Simulation summary

Formula, System, Method, Remark, Thermochemical threshold energy at 0 K [eV]
gas-phase dissociative ionization e⁻ + MnCp(C2Me2)(CO) → MnCp(CO)⁺ + MeC≡CMe + 2 e⁻, C2Me2: 2-butyne, r2SCAN-D4//ωB97X-D3(BJ), not checked against measurements; a ground state's spin is unsure, 7.95